Calculated properties

The (001) surface of Ba2NiO4 in I4/mmm (6.4 Å film) was studied in r2SCAN meta-GGA, where its surface energy σ equals 0.34 J m⁻².

Within rev-vdW-DF2, the (100) surface of RuCaAsF in P4/nmm, No. 129 (8.1 Å thick layer) (remark: doubtful: it includes the strain energy of another functional's geometry) is found to have a surface energy σ of 1.40 J m⁻².

The (11-20) surface of Bi2AcLi2K in P-3m1, No. 164 (4.9 Å thick layer) was studied in DFT (PBEsol), where its surface energy σ equals 0.51 J m⁻².

Within DFT (PBEsol), the (100) surface of PtNi8 in I4/mmm (7.5 Å film) is found to have a surface energy σ of 2.55 J m⁻².

Within PET-MAD-S 1.6 (machine-learned potential), the (100) surface of La2Au2Ga in P4/mbm (11.8 Å film) is found to have a surface energy σ of 1.08 J m⁻².

The (11-20) surface of MgTlO6I in P312 (5.2 Å film) was studied in optPBE-vdW (remark: doubtful: it includes the strain energy of another functional's geometry), where its surface energy σ equals 1.02 J m⁻².

The (10-11) surface of Pd3Te4 in R-3m, No. 166 (3.5 Å thick layer) was studied in PET-OMAD-S (machine-learned potential), where its surface energy σ equals 0.46 J m⁻².

Within DFT-LDA, the (11-20) surface of HgCdMg2Se4 in P3m1, No. 156 (10.7 Å thick layer) (remark: doubtful: it includes the strain energy of another functional's geometry) is found to have a surface energy σ of 0.47 J m⁻².

Within MEAM (force field), the (010) surface of VPd5 in Cmmm (5.7 Å film) is found to have a surface energy σ of 1.77 J m⁻².

The (11-20) surface of Sn6AuPd3 in R-3m, No. 166 (8.8 Å thick layer) was studied in TM (remark: doubtful: it includes the strain energy of another functional's geometry), where its surface energy σ equals 0.92 J m⁻².

Within DFT-LDA, the (10-10) surface of Ti5Zr in P-62m, No. 189 (13.3 Å thick layer) (remark: doubtful: it includes the strain energy of another functional's geometry) is found to have a surface energy σ of 2.25 J m⁻².

The (110) surface of NbTaTi3 in C2/m, No. 12 (6.4 Å thick layer) was studied in HISS (remark: doubtful: it includes the strain energy of another functional's geometry), where its surface energy σ equals 2.38 J m⁻².